Within r2SCAN+rVV10//rev-vdW-DF2, PF3* → PF2* + F* on Ru(0001) (remark: not checked against measurements) is found to have a reaction energy at infinite separation of the adsorbed species of -0.09 eV.
ZrO2:Ti (18.8 cat%) in the monoclinic P21/c phase (0 GPa, Zr26Ti6O64 quasirandom supercell, single configuration) was studied in LDA (remark: not checked against measurements), where its energy above the polar orthorhombic phase (Pca2_1) equals -53.8 meV per formula unit.
an isolated Au adatom on graphene was studied in PBEsol (remark: the same calculation in r2SCAN+rVV10 missed its lab check on metal adatoms), where its adatom adsorption energy E_ads (gas-phase atom as zero, negative if bound) equals -0.408 eV.
The reaction B2H6(g) → BH3* + BH3(g) (dissociative adsorption) at the two atoms of one dimer (bare Si and bare Si) on bromine-passivated (2×1) reconstruction of the silicon (001) surface, outside the reaction site (surface supercell of 2.36 nm²) was studied in HSE06-D3(BJ)//r2SCAN+rVV10 with a CCSD(T) cluster correction (remark: r2SCAN+rVV10 missed its lab check on barriers; the saddle covers only part of the step), where its activation barrier relative to the adsorbed state equals 0.37 eV, its apparent activation energy (TS relative to the separated reactants) equals -0.03 eV and its overall energy barrier including desorption (largest rise from any state to a later one) equals 0.37 eV.
Within r2SCAN + spin-orbit coupling, Ca4In2N in I41/amd (r2SCAN structure) is found to have a G/A (ballistic) across (001) of 0.0457 ×10¹⁵ S/m², a G/A (ballistic) across (100) of 0.226 ×10¹⁵ S/m², a G/A (ballistic) across (110) of 0.239 ×10¹⁵ S/m², a G/A (ballistic) across (101) of 0.225 ×10¹⁵ S/m² and a G/A (ballistic) across (111) of 0.238 ×10¹⁵ S/m².
Within r2SCAN, Cu substituted at the Ti position in non-crystalline Ru50Ti50 (mean of the per-site values) (remark: this method missed its lab check; a learned potential made the glass; only 1 site gave a value; sites were chosen for an easy hop of the host's atom) is found to have a vacancy-mechanism activation energy referenced to Ti self-diffusion, ΔEm − Eb with Eb positive for attraction of -0.13 eV.
Within r2SCAN, an O atom (bonded to 2 In and 1 Zn; 2.46 Å from the defect) at interstitial H (charge +1; as a hydroxyl; nearest metals Zn at 2.3 Å, Zn at 2.5 Å, In at 2.7 Å, Zn at 2.7 Å and In at 2.9 Å) in a-In-Zn-O (cation ratio In:Zn = 1:1) (remark: such values missed their lab check; a learned potential made the glass; includes a lasting rearrangement of the glass) is found to have a ¹⁷O QCC (C_Q) of 5.26 MHz and a η (EFG) of 0.55.
delafossite CoPdO2 in R-3m was studied in PBEsol + Boltzmann transport with electron-phonon scattering (remark: the same calculation in r2SCAN missed its lab check on Hall coefficients for a constant mean free path; so anisotropic that a polycrystal's value can lie far from the mean; numerically unsure, as it hardly conducts in one direction; may not be converged; the functionals disagree on the Hall coefficient's sign), where its low-field Hall coefficient R0 for H ∥ a at T = 295 K equals 10.5 ×10⁻¹⁰ m³/C, its ordinary part of the weak-field Hall coefficient at 295 K for H//c (RH < 0 if electron-like) equals -0.382 ×10⁻¹⁰ m³/C and its low-field ordinary Hall constant at 295 K, averaged over field directions (positive if hole-like) equals 6.86 ×10⁻¹⁰ m³/C.
Within HSE06 on r2SCAN geometries, an O atom (bonded to 1 In, 1 Ga and 2 Zn; 3.96 Å from the defect) at an O vacancy (charge 0; the missing O was bonded to 2 In, 1 Ga and 1 Zn; nearest metals Zn at 1.8 Å, Ga at 1.9 Å, In at 2.6 Å, In at 2.6 Å and Ga at 3.3 Å) in a-InGaZnO4 (low density, 4.75 g/cc) (remark: such values missed their lab check; a learned potential made the glass) is found to have a ¹⁷O QCC (C_Q) of -2.75 MHz.
Within r2SCAN ΔSCF, 4H-SiC in P63mc (4H polytype, atom: Si with 4 C at 1.89 to 1.90 Å) (remark: such values missed their lab check) is found to have a Si 2p BE shift referenced to the mean over Si sites in the pristine host of 0.02 eV.
Substitutional S on the O site (S_O) in wurtzite zinc oxide in #186 (1 × 10²⁰ neutral defects per cubic centimeter) was studied in r2SCAN + T-matrix and Boltzmann transport (remark: this method missed its lab check), where its average rate of phonon scattering by defects at 1.5 THz from bond-stiffness changes alone equals 0.93 ns⁻¹, its average rate of phonon scattering by defects at 2 THz from bond-stiffness changes alone equals 5.3 ns⁻¹, its average rate of phonon scattering by defects at 3 THz from bond-stiffness changes alone equals 32 ns⁻¹ and its average rate of phonon scattering by defects at 4 THz from bond-stiffness changes alone equals 25 ns⁻¹.
Within B3LYP-D4/C-PCM, the second intermediate in the aqueous cleavage of the Si-O bond of Si(OH)F2-OSi(OH)3 (a cluster model of SiO2) by acid hydrolysis with H3O⁺ (3 further explicit waters, etchant at 1 mol/L, associative path; at this point: adduct) is found to have an interatomic distance r(Si-O) for the bond to the departing group of 1.842 angstrom.
Within scalar-relativistic LDA, the Ca–Ag pair (neutral atoms, isolated) (lowest unrestricted SCF solution located) (remark: unlike r2SCAN's) is found to have a 2M_S at R = 0.6 Å of 1.
Within scalar-relativistic LDA, the S–Lu pair (neutral atoms, isolated) (lowest unrestricted SCF solution located) (remark: unlike r2SCAN's) is found to have a 2M_S at R = 0.25 Å of 1 and a 2M_S at R = 1.1 Å of 1.
the homogeneous gas-phase silylation step BCl3 + SiH4 → BCl2SiH3 + HCl was studied in r2SCAN-D4//ωB97X-D3(BJ) (remark: not checked against measurements), where its enthalpic barrier at 298 K from infinitely separated reactants along the singlet reaction path equals 161.2 kJ/mol.
Within ωB97M-V//ωB97X-D3(BJ), gaseous MoSCl3⁻ (anion of: trichlorosulfidomolybdenum) is found to have a GS spin multiplicity of 3.
polar Pca2₁ Hf0.5Zr0.5O2 containing Mg on 6.25% of cation sites together with compensating O-site vacancies on 3.12% of O sites ((001) film, 0% biaxial strain, one Hf15Zr15Mg2O62 SQS) was studied in LDA (remark: not checked against measurements), where its calculated band gap (counting any defect levels) equals 3.8 eV.
Within PBEsol, the N-for-O substitution in a metal-insulator-metal structure (W(001) electrodes, orthorhombic Hf0.5Zr0.5O2) (1.9 Å from the terminating plane of the electrode at interface 1, local bonding 2 Hf + 1 W, density per area 7.5×10¹³ cm⁻²) (remark: one site in one model; the oxide holds a little charge at the Fermi level; only its sign was checked against measurements) is found to have a ΔΦB,n (> 0 when the effective work function increases) of 0.06 eV.
Within HISS, an In vacancy with added H near the interface of amorphous Al2O3 on amorphous In3GaZn2O8 (2.3 Å into the amorphous In3GaZn2O8 from interface 1) (remark: one site in one model; the passivant doesn't stay bonded at the defect; the same calculation in HSE06 missed its lab check) is found to have an ε(+1/0) − E_VBM, a-In3GaZn2O8 of 1.70 eV.
NiAl (CsCl prototype), Σ5 (310)[001] symmetric tilt GB, P on Ni site (areal solute density 1/0.78 nm⁻²) was studied in PBEsol (remark: not checked against measurements), where its Rice-Wang change in cleavage work per impurity atom (negative when embrittling), impurity at its minimum-energy site on either cleaved surface equals -1.33 eV.
The ligand transfer F* + Hacac → acac* + HF, which hands acac to a top Al atom (originally bonded to 4 F and 2 O) on AlOF (amorphous) (cell area 1.39 nm²) was studied in r2SCAN+rVV10 (remark: one site of one small amorphous model; the starting site has a lower form), where its zero-point correction to the activation barrier from the adsorbed state equals -0.13 eV, its ΔZPE‡ (separated reactants → TS) equals -0.10 eV and its ZPVE correction to the adsorption energy before reaction equals 0.03 eV.
Within r2SCAN+rVV10, a top Al atom (originally bonded to 3 O and 3 F) carrying 3 H (the surface has 3 F fewer) on fluorinated α-Al2O3(0001), θ(F) = 15.3 nm⁻² (cell area 1.37 nm²) is found to have an atomic charge of Al from Bader analysis of 2.49 e, a Q_Bader(ligands, total) of -2.36 e, an outward displacement of the Al atom of 0.02 angstrom, a minimum Al-surface bond length of 1.95 angstrom and a Nb(Al–surface), remaining of 3.
Within PBEsol (partly with r2SCAN force constants) + T-matrix and Boltzmann transport, substitutional Al on the Ga site (Al_Ga) in wurtzite gallium nitride (charge state 0, defect concentration 1×10²⁰ cm⁻³, orientational average) (remark: the same calculation in r2SCAN missed its lab check) is found to have a lattice thermal conductivity κL at 300 K in the mass-only approximation for defect scattering of 167 W m⁻¹ K⁻¹ and a lattice thermal conductivity κL at 300 K including only the force-constant perturbation of the defect of 217 W m⁻¹ K⁻¹.
Within r2SCAN+rVV10, the etch step *ReCl3 + *Cl → ReCl4(g) (the Re is an adatom, and takes Cl from the terrace) on Re(0001) with 5.7 Cl per nm² on its terrace (1.05 nm² cell) (remark: not checked against measurements) is found to have an Ea of 0.19 eV and a backward barrier from the adsorbed product state of 0.20 eV.
F-doped Σ19 (116)[1-10] symmetric tilt grain boundary in bcc Mo (minimum-energy interstitial configuration, one solute per 0.61 nm²) was studied in r2SCAN (remark: this method missed its lab check), where its solute segregation energy, referenced to a substitutional site in bulk Mo (negative values favour segregation) equals -3.15 eV.
Mo diffusion by exchange with a vacancy in RuAl (ruthenium aluminide) in #221 (substitutional on the Al site, paired with V_Al) was studied in r2SCAN (remark: not checked against measurements; activation energies built on it missed their lab check), where its migration barrier in all three dimensions equals 4.24 eV and its highest saddle-point energy for solute jumps, relative to the most stable solute–vacancy pair equals 4.24 eV.
Within r2SCAN, rock salt-type AlN:Mg,Ti (4.17% Mg, 4.17% Ti, relative to all cations) (0 GPa, Al44Mg2Ti2N48 quasirandom supercell, single configuration) (remark: not checked against measurements) is found to have an a of 4.061 angstrom.
Within DD-PBE0 on r2SCAN geometries, Mo interstitial in carbon-doped oxide (SiCOH) with CH3:Si = 2:3 (net charge +1, Fermi energy at midgap, cell average over ground-state sites) (remark: not checked against measurements; the glass is a bond-switching model) is found to have a solution energy relative to a free Mo atom of -1.45 eV.
Within HSE06+rVV10 on r2SCAN+rVV10 geometries, single gold adatom on suspended monolayer WSe2 (1H polytype) without defects (as-landed position, N_sheet = 81 with PBC) is found to have a HOMO energy relative to the vacuum level on the atom's side of -5.08 eV and a LUMO energy relative to the vacuum level on the atom's side of -4.21 eV.
Within RPBE//rev-vdW-DF2, the decomposition of adsorbed SiI2OC(CH3)(CHC(CH3)(O)) to adsorbed SiIOC(CH3)(CHC(CH3)(O)) and an adsorbed iodine atom on the silicon-terminated (011) surface of IrSi (indexed with b < a < c) (remark: the top lies below the separated reactants or products) is found to have an intrinsic activation energy of the surface step, from the adsorbed reactant of -0.12 eV.
Within HSE06 on r2SCAN geometries, an O atom (bonded to 2 In and 2 Zn; 3.98 Å from the defect) at an O vacancy (charge +2; the missing O was bonded to 1 In and 3 Zn; nearest metals Zn at 2.0 Å, Zn at 2.0 Å, Zn at 2.3 Å, In at 2.4 Å and In at 3.3 Å) in amorphous InGaZnO_x (In/Ga/Zn molar ratio 1/1/2) (remark: such values missed their lab check; a learned potential made the glass; includes a lasting rearrangement of the glass) is found to have a ¹⁷O QCC (C_Q) of 1.55 MHz.
The reaction Hf-N + NH3 → Hf-NH2 + H-N of one molecule with one Hf-N bond in Hf2Si2O5N2 in the amorphous state (one typical bond, r = 2.33 Å, θ(Hf–N–X) = 90°/101°/114°, nearest neighbors of attacked Hf: 6 O and 1 N, of leaving N: 1 Si and 3 Hf) was studied in PBE0-D3(BJ) on r2SCAN+rVV10 geometries (remark: barely checked against measurements; a learned potential made the glass; other bonds change too; probably about 0.2 eV too low, to judge by coupled cluster on molecules; the search is unsure in glasses with a metal; includes the molecule's move from another atom, where it may react more easily), where its ETS − E(lowest state of the molecule beside the bond) equals 1.16 eV.